Relaxed structures from a DFT study of Nb on Hf's site next to interstitial H in HfO2 (P21/c)

They can include metastable forms and reference structures, such as a clean host or a free molecule. Learned potentials proposed many of the starting structures, and made any amorphous part.

A periodic cell (HHf47NbO96, net moment 2 μB), relaxed in HSE06:
145
Lattice="-4.2489 10.3633 -5.2169 4.2489 10.3633 5.2169 11.0918 -5.1816 -5.2374" pbc="T T T"
Hf 7.683 5.33 -8.894
O 6.152 6.51 -7.953
O 6.66 3.854 -7.743
O 6.646 9.011 -7.728
O 8.472 0.855 -7.037
O 3.36 6.049 -7.03
O 8.446 6.029 -7.022
O 8.47 11.235 -7.028
Hf 5.083 10.144 -6.756
Hf 5.067 4.965 -6.749
Hf 7.311 2.373 -6.315
Hf 2.185 7.559 -6.311
Hf 7.286 7.551 -6.29
O 9.038 3.453 -6.074
O 9.038 -1.734 -6.044
O 3.901 3.46 -6.024
O -1.198 8.625 -6.035
O 3.911 8.635 -6.031
O 9.008 8.634 -6.026
O 10.848 1.257 -5.356
O 10.924 -3.934 -5.34
O 5.738 1.253 -5.343
O 0.617 6.444 -5.336
O 5.726 6.429 -5.332
O 10.84 6.439 -5.346
O 0.649 11.606 -5.348
O 5.744 11.605 -5.341
O 10.846 11.608 -5.35
O 6.222 3.922 -5.142
O 1.107 9.105 -5.112
O 6.214 9.098 -5.108
O 8.049 1.726 -4.438
O 2.931 6.9 -4.419
O 8.037 6.909 -4.412
O 2.951 12.077 -4.434
O 8.039 12.081 -4.427
Hf 9.755 -2.376 -4.15
Hf 9.77 2.812 -4.161
O -2.249 12.298 -4.23
Hf 9.749 13.15 -4.159
Nb -0.294 13.276 -4.205
Hf 4.653 2.804 -4.144
Hf -0.462 7.992 -4.143
Hf 4.643 7.992 -4.133
Hf 9.762 7.988 -4.146
Hf 4.649 13.172 -4.148
Hf 6.872 0.212 -3.709
Hf 11.991 0.232 -3.704
Hf 1.764 5.4 -3.699
Hf 6.869 5.386 -3.708
Hf 11.987 5.397 -3.713
Hf 1.75 10.602 -3.703
Hf 6.866 10.575 -3.7
Hf 11.979 10.575 -3.718
H -2.573 13.08 -3.74
Hf 6.867 15.755 -3.705
O -1.623 9.571 -3.473
O 8.595 -0.876 -3.44
O 3.469 4.301 -3.404
O 8.601 4.323 -3.448
O 3.47 9.492 -3.418
O 8.591 9.498 -3.42
O 3.478 14.675 -3.428
O 8.594 14.67 -3.422
O 5.302 1.326 -2.738
O 10.414 1.34 -2.739
O 0.193 6.515 -2.727
O 5.304 6.512 -2.724
O 10.427 6.519 -2.733
O 0.208 11.73 -2.715
O 5.307 11.699 -2.728
O 10.42 11.704 -2.735
O 5.305 16.879 -2.732
O 5.792 3.836 -2.556
O 5.787 -1.338 -2.508
O 0.68 3.846 -2.497
O 10.905 3.85 -2.52
O 0.655 9.032 -2.508
O 5.784 9.026 -2.5
O 10.902 9.031 -2.513
O 0.706 14.214 -2.493
O 5.789 14.21 -2.504
O 7.628 0.851 -1.838
O 2.497 6.037 -1.795
O 7.611 6.039 -1.814
O 12.738 6.054 -1.82
O 2.51 11.236 -1.813
O 7.613 11.235 -1.808
O 2.49 16.409 -1.811
O 2.485 0.865 -1.731
Hf 4.23 -0.217 -1.518
Hf -0.9 4.975 -1.526
Hf 4.246 4.973 -1.526
Hf 9.332 4.961 -1.54
Hf 4.217 10.149 -1.531
Hf 9.331 10.147 -1.534
Hf -0.889 10.178 -1.538
Hf -0.912 15.314 -1.535
Hf 4.207 15.331 -1.543
Hf 1.319 2.411 -1.125
Hf 6.446 2.368 -1.107
Hf 11.538 2.377 -1.102
Hf 1.325 7.561 -1.092
Hf 6.442 7.551 -1.087
Hf 11.55 7.554 -1.101
Hf 1.32 12.733 -1.098
Hf 6.43 12.739 -1.089
Hf 1.327 17.905 -1.093
O 8.215 3.416 -0.851
O 3.109 3.426 -0.777
O 13.268 3.458 -0.826
O 3.041 8.644 -0.809
O 8.157 8.641 -0.811
O 3.048 13.818 -0.813
O 9.985 6.436 -0.124
O 4.854 6.465 -0.12
O 4.87 11.621 -0.114
O 5.56 3.962 -0.018
O 0.257 3.921 0.11
O 10.482 3.927 0.102
O 0.243 9.115 0.105
O 5.354 9.118 0.115
O 10.468 9.1 0.099
O 0.233 14.284 0.108
O 5.351 14.294 0.108
O 0.227 19.456 0.116
O 2.057 6.92 0.805
O 7.166 6.908 0.802
O 12.304 6.89 0.783
O 2.066 12.084 0.8
O 7.171 12.087 0.818
O 2.055 17.285 0.818
Hf 3.786 7.987 1.082
Hf 8.886 7.983 1.078
Hf 3.779 13.17 1.067
Hf 5.962 5.374 1.499
Hf 6.005 10.574 1.529
O 2.555 4.286 1.833
O 2.62 9.505 1.807
O 7.723 9.506 1.807
O 2.62 14.685 1.797
O 4.416 6.512 2.494
O 4.448 11.71 2.499
O 4.922 9.027 2.725
Hf 3.356 10.143 3.695

A periodic cell (HHf47NbO96, charge +1, net moment 1 μB), relaxed in HSE06:
145
Lattice="-4.2489 10.3633 -5.2169 4.2489 10.3633 5.2169 11.0918 -5.1816 -5.2374" pbc="T T T"
Hf 7.761 5.396 -8.949
O 6.175 6.519 -7.96
O 6.67 3.859 -7.75
O 6.658 9.029 -7.74
O 8.466 0.888 -7.053
O 8.481 6.062 -7.056
O 8.488 11.244 -7.056
O 3.37 5.982 -7.003
Hf 5.169 5.06 -6.798
Hf 5.097 10.154 -6.758
Hf 7.311 2.387 -6.331
Hf 2.203 7.552 -6.314
Hf 7.337 7.584 -6.319
O 3.982 3.307 -6.205
O 3.928 8.626 -6.055
O 9.021 -1.714 -6.042
O 9.013 3.478 -6.038
O -1.205 8.646 -6.027
O 9.032 8.663 -6.031
O 10.859 -3.92 -5.353
O 10.84 1.261 -5.356
O 10.852 6.444 -5.355
O 5.763 6.467 -5.356
O 10.848 11.633 -5.358
O 5.719 1.273 -5.347
O 0.632 6.428 -5.341
O 0.632 11.613 -5.34
O 5.769 11.63 -5.331
O 6.159 3.944 -5.137
O 1.114 9.095 -5.12
O 6.228 9.123 -5.123
O 8.033 1.733 -4.436
O 2.939 6.91 -4.429
O 8.062 6.902 -4.437
O -2.171 12.091 -4.434
O 2.94 12.082 -4.423
O 8.124 12.056 -4.44
Hf 9.774 -2.363 -4.167
Hf 9.766 2.808 -4.152
Hf 4.659 7.994 -4.152
Hf 4.65 13.174 -4.152
Nb 9.762 13.204 -4.192
Hf 4.672 2.765 -4.094
Hf -0.458 7.985 -4.142
Hf 9.78 7.992 -4.148
Hf -0.456 13.175 -4.147
Hf 6.887 0.208 -3.708
Hf 11.991 0.218 -3.722
Hf 1.763 5.398 -3.713
Hf 6.881 5.404 -3.713
Hf 11.985 5.395 -3.718
Hf 1.752 10.577 -3.705
Hf 6.89 10.581 -3.706
Hf 11.957 10.617 -3.722
Hf 6.885 15.752 -3.718
O 3.5 4.315 -3.5
O 8.656 14.698 -3.461
O 8.604 -0.858 -3.435
O 8.587 4.31 -3.427
O -1.625 9.499 -3.423
O 3.472 9.488 -3.431
O 8.579 9.475 -3.409
O 3.485 14.683 -3.429
O 5.311 1.331 -2.728
O 10.421 1.336 -2.738
O 0.192 6.517 -2.73
O 5.311 6.515 -2.747
O 10.423 6.518 -2.739
O 0.19 11.705 -2.731
O 5.284 11.683 -2.723
O 10.365 11.711 -2.732
O 5.332 16.873 -2.734
O 5.792 -1.337 -2.51
O 5.789 3.836 -2.512
O 10.902 3.847 -2.515
O 0.666 3.858 -2.514
O 0.672 9.03 -2.504
O 5.789 9.032 -2.513
O 10.898 9.036 -2.513
O 0.68 14.216 -2.506
O 5.787 14.19 -2.512
O 2.509 0.875 -1.822
O 7.621 0.866 -1.817
O 2.505 6.041 -1.833
O 7.617 6.052 -1.825
O 12.729 6.055 -1.825
O 2.491 11.225 -1.813
O 7.62 11.281 -1.823
O 2.505 16.42 -1.82
Hf 4.221 -0.226 -1.529
Hf -0.901 4.976 -1.537
Hf 4.228 4.974 -1.549
Hf 9.338 4.97 -1.542
Hf 4.191 10.115 -1.541
Hf 9.336 10.136 -1.539
Hf -0.889 10.154 -1.528
H 8.6 12.924 -1.494
Hf -0.884 15.341 -1.533
Hf 4.213 15.34 -1.543
Hf 1.332 2.385 -1.101
Hf 6.45 2.374 -1.086
Hf 11.567 2.377 -1.105
Hf 1.318 7.548 -1.098
Hf 6.442 7.559 -1.098
Hf 11.556 7.559 -1.105
Hf 1.326 12.744 -1.095
Hf 6.283 12.69 -1.098
Hf 1.325 17.922 -1.091
O 3.058 3.462 -0.838
O 8.169 3.46 -0.815
O 13.282 3.471 -0.815
O 3.038 8.624 -0.815
O 8.152 8.65 -0.808
O 3.059 13.818 -0.815
O 4.875 6.432 -0.133
O 9.994 6.437 -0.126
O 4.828 11.593 -0.114
O 0.245 3.932 0.097
O 5.361 3.925 0.096
O 10.484 3.925 0.102
O 0.238 9.106 0.107
O 5.35 9.101 0.101
O 10.47 9.114 0.094
O 0.245 14.303 0.109
O 5.368 14.27 0.09
O 0.229 19.469 0.105
O 2.07 6.896 0.785
O 7.187 6.903 0.789
O 12.298 6.909 0.8
O 2.059 12.093 0.804
O 7.166 12.101 0.768
O 2.076 17.267 0.789
Hf 3.786 7.986 1.078
Hf 8.905 7.987 1.073
Hf 3.758 13.185 1.095
Hf 6.009 5.399 1.506
Hf 6.012 10.573 1.522
O 2.615 4.31 1.798
O 2.611 9.491 1.802
O 7.732 9.497 1.794
O 2.592 14.69 1.799
O 4.446 6.52 2.484
O 4.443 11.707 2.49
O 4.926 9.037 2.714
Hf 3.361 10.163 3.684

A periodic cell (HHf47NbO96), relaxed in HSE06:
145
Lattice="-4.2489 10.3633 -5.2169 4.2489 10.3633 5.2169 11.0918 -5.1816 -5.2374" pbc="T T T"
Hf 7.735 5.391 -8.934
O 6.182 6.527 -7.957
O 6.687 3.848 -7.752
O 6.649 9.035 -7.724
O 3.374 6.054 -7.069
O 8.496 0.863 -7.043
O 8.483 6.048 -7.04
O 8.475 11.238 -7.032
Hf 5.077 4.939 -6.794
Hf 5.087 10.151 -6.755
Hf 7.312 2.368 -6.338
Hf 2.196 7.55 -6.326
Hf 7.301 7.548 -6.324
O 9.034 -1.724 -6.046
O 9.026 3.458 -6.044
O 3.825 3.553 -5.965
O 3.91 8.643 -6.039
O 9.019 8.642 -6.038
O -1.214 8.654 -6.018
O 5.728 1.27 -5.371
O 5.731 6.413 -5.365
O 10.851 6.441 -5.352
O 10.852 -3.926 -5.345
O 10.856 1.259 -5.349
O 0.63 6.439 -5.345
O 0.63 11.621 -5.339
O 5.776 11.619 -5.33
O 10.829 11.632 -5.33
O 6.209 3.91 -5.139
O 1.111 9.105 -5.117
O 6.213 9.098 -5.113
O 8.043 1.722 -4.441
O 2.942 6.885 -4.443
O 8.038 6.903 -4.43
O -2.174 12.082 -4.416
O 2.946 12.076 -4.429
O 8.091 12.093 -4.404
Hf 9.763 2.805 -4.155
Hf 4.648 7.978 -4.151
Hf 9.763 7.984 -4.156
Hf 9.763 -2.37 -4.146
Hf 4.645 2.817 -4.144
Hf -0.455 7.991 -4.14
Hf -0.463 13.173 -4.132
Hf 4.656 13.176 -4.14
Nb 9.695 13.162 -4.068
Hf 6.873 0.222 -3.713
Hf 11.986 0.215 -3.71
Hf 1.761 5.393 -3.701
Hf 6.865 5.39 -3.72
Hf 11.987 5.395 -3.707
Hf 1.763 10.578 -3.703
Hf 6.859 10.559 -3.689
Hf 12.006 10.573 -3.734
Hf 6.874 15.787 -3.737
O 8.696 14.851 -3.602
O 8.6 -0.85 -3.429
O 3.467 4.299 -3.387
O 8.588 4.31 -3.433
O -1.626 9.496 -3.415
O 3.477 9.478 -3.414
O 8.589 9.501 -3.434
O 3.477 14.673 -3.416
O 10.489 11.664 -2.783
O 5.31 1.337 -2.738
O 10.419 1.339 -2.737
O 0.2 6.514 -2.728
O 5.307 6.518 -2.737
O 10.418 6.511 -2.745
O 0.199 11.697 -2.726
O 5.299 11.7 -2.731
O 5.302 16.886 -2.739
H 8.946 13.049 -2.559
O 5.789 -1.33 -2.512
O 0.685 3.844 -2.495
O 10.898 3.843 -2.511
O 5.788 3.85 -2.511
O 0.68 9.028 -2.499
O 5.79 9.034 -2.505
O 10.897 9.022 -2.522
O 0.672 14.213 -2.498
O 5.803 14.217 -2.516
O 2.509 0.88 -1.813
O 7.621 0.878 -1.821
O 7.612 6.05 -1.826
O 12.718 6.043 -1.805
O 2.512 6.068 -1.816
O 2.507 11.236 -1.817
O 7.599 11.222 -1.807
O 2.498 16.42 -1.808
Hf 4.221 -0.217 -1.531
Hf -0.885 4.965 -1.524
Hf 4.219 4.966 -1.524
Hf 9.329 4.968 -1.545
Hf -0.892 10.148 -1.527
Hf 4.217 10.147 -1.526
Hf 9.334 10.15 -1.546
Hf -0.897 15.334 -1.515
Hf 4.218 15.331 -1.531
Hf 1.328 2.374 -1.083
Hf 6.442 2.376 -1.096
Hf 11.555 2.384 -1.106
Hf 1.329 7.558 -1.086
Hf 6.442 7.553 -1.094
Hf 11.556 7.571 -1.109
Hf 1.328 12.738 -1.09
Hf 6.432 12.741 -1.086
Hf 1.309 17.924 -1.067
O 13.265 3.444 -0.759
O 3.042 3.471 -0.793
O 8.164 3.461 -0.813
O 8.16 8.644 -0.821
O 3.037 8.658 -0.787
O 3.042 13.824 -0.806
O 4.874 6.441 -0.114
O 9.985 6.439 -0.136
O 4.871 11.618 -0.116
O 0.242 3.927 0.119
O 5.36 3.926 0.108
O 10.475 3.924 0.099
O 0.24 9.109 0.116
O 5.352 9.105 0.116
O 10.461 9.124 0.089
O 0.241 14.287 0.106
O 5.339 14.287 0.109
O 0.217 19.451 0.152
O 2.074 6.897 0.802
O 7.188 6.898 0.788
O 12.257 6.978 0.797
O 2.072 12.071 0.801
O 7.185 12.075 0.791
O 2.087 17.255 0.793
Hf 3.785 7.99 1.094
Hf 8.9 7.996 1.071
Hf 3.789 13.162 1.088
Hf 6.007 5.401 1.524
Hf 6.003 10.58 1.526
O 2.611 4.313 1.814
O 2.595 9.469 1.846
O 7.72 9.487 1.803
O 2.625 14.662 1.81
O 4.438 6.518 2.503
O 4.436 11.692 2.502
O 4.914 9.034 2.741
Hf 3.342 10.132 3.732

A periodic cell (HHf47NbO96, charge -1, net moment 1 μB), relaxed in HSE06:
145
Lattice="-4.2489 10.3633 -5.2169 4.2489 10.3633 5.2169 11.0918 -5.1816 -5.2374" pbc="T T T"
Hf 7.775 5.526 -8.849
H 7.789 7.46 -8.391
O 5.955 6.441 -7.906
O 6.637 3.839 -7.722
O 6.578 9.121 -7.705
O 8.499 11.23 -7.057
O 8.477 0.85 -7.038
O 3.311 6.017 -7.004
O 8.413 5.886 -6.894
Hf 5.072 4.959 -6.733
Hf 5.058 10.161 -6.739
Hf 7.314 7.553 -6.431
Hf 7.311 2.376 -6.328
Hf 2.178 7.554 -6.306
O 9.035 8.622 -6.082
O 9.046 -1.724 -6.011
O 3.891 3.44 -6.018
O 9.063 3.39 -6.04
O 3.888 8.647 -6.028
O -1.219 8.668 -6.008
O 5.742 1.252 -5.357
O 0.675 11.621 -5.361
O 10.858 11.621 -5.356
O 10.913 -3.885 -5.326
O 10.863 1.241 -5.341
O 0.614 6.438 -5.334
O 5.731 6.44 -5.331
O 10.857 6.433 -5.345
O 5.744 11.637 -5.348
O 6.218 3.918 -5.112
O 1.091 9.112 -5.103
O 6.209 9.116 -5.126
O -1.894 11.874 -4.598
O 8.044 1.721 -4.424
O 2.93 6.903 -4.421
O 8.042 6.923 -4.444
O 2.958 12.083 -4.435
O 8.065 12.074 -4.448
Hf 4.662 7.989 -4.157
Hf 9.751 7.976 -4.165
Nb -0.471 13.17 -4.183
Hf 9.82 -2.389 -4.107
Hf 4.649 2.801 -4.147
Hf 9.764 2.801 -4.141
Hf -0.475 8.007 -4.12
Hf 4.657 13.179 -4.147
Hf 9.784 13.197 -4.141
Hf 6.877 0.211 -3.714
Hf 11.99 0.214 -3.716
Hf 1.753 5.402 -3.705
Hf 6.883 5.419 -3.731
Hf 11.995 5.4 -3.704
Hf 1.746 10.606 -3.71
Hf 6.88 10.58 -3.726
Hf 11.985 10.573 -3.714
Hf 6.881 15.765 -3.699
O 8.572 -0.883 -3.424
O 3.466 4.3 -3.417
O 8.601 4.321 -3.439
O -1.648 9.476 -3.368
O 3.469 9.496 -3.425
O 8.6 9.496 -3.443
O 8.55 14.632 -3.405
O 3.469 14.677 -3.419
O 5.303 1.335 -2.747
O 10.43 1.357 -2.735
O 0.188 6.513 -2.721
O 5.308 6.52 -2.732
O 10.432 6.521 -2.739
O 0.159 11.68 -2.718
O 5.31 11.694 -2.743
O 10.427 11.693 -2.747
O 5.29 16.884 -2.738
O 5.775 -1.33 -2.502
O 0.679 3.842 -2.501
O 5.786 3.856 -2.506
O 10.909 3.861 -2.505
O 0.688 9.021 -2.494
O 5.785 9.029 -2.514
O 10.905 9.027 -2.513
O 0.688 14.211 -2.512
O 5.767 14.206 -2.507
O 2.536 0.909 -1.897
O 7.607 0.892 -1.834
O 2.507 6.064 -1.824
O 7.625 6.065 -1.836
O 12.753 6.067 -1.822
O 7.619 11.231 -1.836
O 2.504 11.252 -1.828
O 2.499 16.432 -1.815
Hf 4.213 10.145 -1.55
Hf 4.216 -0.207 -1.533
Hf -0.889 4.954 -1.515
Hf 4.227 4.978 -1.541
Hf 9.342 4.976 -1.542
Hf -0.885 10.122 -1.504
Hf 9.339 10.147 -1.549
Hf -0.878 15.318 -1.534
Hf 4.213 15.332 -1.532
Hf 1.362 2.366 -1.101
Hf 6.442 2.385 -1.103
Hf 11.569 2.377 -1.103
Hf 1.327 7.552 -1.09
Hf 6.443 7.557 -1.103
Hf 11.574 7.563 -1.087
Hf 1.312 12.736 -1.103
Hf 6.438 12.731 -1.107
Hf 1.322 17.935 -1.074
O 3.038 3.501 -0.797
O 8.157 3.484 -0.813
O 13.277 3.478 -0.818
O 8.155 8.649 -0.821
O 3.038 8.653 -0.802
O 3.032 13.834 -0.806
O 4.877 6.436 -0.123
O 9.994 6.443 -0.131
O 4.866 11.616 -0.13
O 0.28 3.922 0.119
O 5.329 3.917 0.109
O 10.472 3.931 0.097
O 0.252 9.102 0.125
O 5.351 9.099 0.096
O 10.465 9.103 0.096
O 0.238 14.287 0.104
O 5.348 14.286 0.104
O 0.236 19.511 0.127
O 2.079 6.896 0.797
O 7.187 6.892 0.778
O 12.311 6.894 0.791
O 2.076 12.075 0.788
O 7.187 12.063 0.765
O 2.07 17.261 0.804
Hf 3.788 7.993 1.083
Hf 8.899 7.986 1.07
Hf 3.785 13.168 1.075
Hf 6.002 5.395 1.519
Hf 6.009 10.578 1.496
O 2.654 4.298 1.772
O 2.62 9.49 1.822
O 7.716 9.473 1.796
O 2.611 14.662 1.812
O 4.442 6.522 2.489
O 4.447 11.696 2.494
O 4.928 9.035 2.722
Hf 3.378 10.157 3.713

A periodic cell (HHf47NbO96, charge -2, net moment 2 μB), relaxed in HSE06:
145
Lattice="-4.2489 10.3633 -5.2169 4.2489 10.3633 5.2169 11.0918 -5.1816 -5.2374" pbc="T T T"
Hf 7.73 5.389 -8.942
O 6.188 6.54 -7.959
O 6.768 3.876 -7.754
O 6.648 9.033 -7.726
O 3.356 6.048 -7.053
O 8.516 0.873 -7.042
O 8.497 6.055 -7.043
O 8.471 11.224 -7.033
Hf 5.055 4.888 -6.842
Hf 5.087 10.154 -6.759
Hf 7.304 2.369 -6.343
Hf 2.194 7.548 -6.328
Hf 7.292 7.536 -6.33
O 9.038 -1.729 -6.057
O 9.038 3.451 -6.049
O -1.193 8.629 -6.036
O 3.913 8.635 -6.047
O 9.019 8.636 -6.039
O 3.778 3.584 -5.914
O 5.717 1.272 -5.354
O 5.73 6.4 -5.373
O 10.849 6.432 -5.351
O 10.835 -3.916 -5.345
O 10.855 1.256 -5.35
O 0.629 6.436 -5.343
O 0.622 11.616 -5.335
O 5.725 11.619 -5.34
O 10.85 11.605 -5.34
O 6.205 3.893 -5.148
O 1.115 9.106 -5.115
O 6.216 9.099 -5.119
O 8.042 1.727 -4.44
O 2.936 6.896 -4.431
O 8.036 6.897 -4.432
O -2.182 12.097 -4.413
O 2.929 12.09 -4.417
O 8.023 12.074 -4.411
Hf 9.77 2.803 -4.153
Hf 4.657 7.975 -4.156
Hf 9.76 7.983 -4.153
Hf 9.762 -2.367 -4.147
Hf 4.641 2.819 -4.139
Hf -0.453 7.99 -4.141
Hf -0.464 13.173 -4.131
Hf 4.657 13.174 -4.142
Nb 9.747 13.177 -4.059
Hf 6.867 0.229 -3.713
Hf 11.982 0.221 -3.706
Hf 1.764 5.392 -3.702
Hf 6.859 5.383 -3.735
Hf 11.983 5.389 -3.703
Hf 1.762 10.576 -3.7
Hf 6.87 10.578 -3.703
Hf 11.996 10.583 -3.73
Hf 6.876 15.792 -3.734
O 8.691 14.932 -3.602
O 8.602 -0.834 -3.44
O 3.465 4.303 -3.373
O 8.586 4.308 -3.439
O -1.6 9.518 -3.436
O 3.485 9.488 -3.428
O 8.588 9.488 -3.425
O 3.48 14.681 -3.424
O 5.294 1.336 -2.729
O 10.408 1.338 -2.731
O 0.208 6.514 -2.733
O 5.306 6.506 -2.747
O 10.411 6.504 -2.747
O 10.491 11.619 -2.731
O 0.202 11.701 -2.725
O 5.297 11.698 -2.731
O 5.284 16.891 -2.734
O 5.788 -1.331 -2.512
O 0.69 3.844 -2.497
O 5.79 3.848 -2.514
O 10.898 3.843 -2.505
O 0.692 9.025 -2.501
O 5.789 9.018 -2.508
O 10.908 9.01 -2.526
H 9.021 13.154 -2.465
O 0.673 14.207 -2.493
O 5.802 14.212 -2.515
O 2.498 0.863 -1.802
O 7.605 0.868 -1.815
O 7.605 6.039 -1.829
O 12.71 6.032 -1.792
O 2.507 6.058 -1.805
O 2.502 11.221 -1.807
O 7.594 11.217 -1.792
O 2.489 16.404 -1.801
Hf 4.22 -0.22 -1.531
Hf -0.881 4.963 -1.524
Hf 4.221 4.964 -1.519
Hf 9.328 4.962 -1.546
Hf -0.891 10.145 -1.53
Hf 4.226 10.14 -1.533
Hf 9.341 10.154 -1.546
Hf -0.895 15.329 -1.512
Hf 4.218 15.33 -1.536
Hf 1.322 2.372 -1.08
Hf 6.434 2.375 -1.094
Hf 11.568 2.372 -1.076
Hf 1.329 7.557 -1.083
Hf 6.443 7.55 -1.1
Hf 11.551 7.57 -1.108
Hf 1.324 12.732 -1.087
Hf 6.43 12.739 -1.083
Hf 1.302 17.925 -1.068
O 13.295 3.423 -0.78
O 3.047 3.458 -0.8
O 8.157 3.456 -0.818
O 3.048 8.644 -0.801
O 8.163 8.629 -0.826
O 3.043 13.813 -0.814
O 4.872 6.441 -0.118
O 9.976 6.44 -0.142
O 4.867 11.618 -0.118
O 0.247 3.93 0.117
O 5.361 3.928 0.109
O 10.466 3.931 0.097
O 0.251 9.107 0.118
O 5.361 9.11 0.106
O 10.463 9.133 0.084
O 0.242 14.275 0.112
O 5.327 14.289 0.113
O 0.279 19.484 0.093
O 2.071 6.906 0.808
O 7.181 6.906 0.796
O 12.23 7.018 0.81
O 2.066 12.077 0.81
O 7.176 12.079 0.804
O 2.087 17.266 0.799
Hf 3.791 7.992 1.088
Hf 8.901 7.995 1.065
Hf 3.785 13.164 1.09
Hf 6.001 5.405 1.527
Hf 5.999 10.577 1.524
O 2.616 4.32 1.803
O 2.603 9.482 1.832
O 7.724 9.496 1.794
O 2.628 14.671 1.802
O 4.425 6.518 2.503
O 4.433 11.693 2.501
O 4.917 9.028 2.72
Hf 3.348 10.125 3.733
